DFT results

We ran PET-MAD-S 1.6 (machine-learned potential) on Al₄P₂S₃ in P6̄m2 and found that its lowest optical phonon frequency at Γ (imaginary shown as negative) is 65.52 cm-1.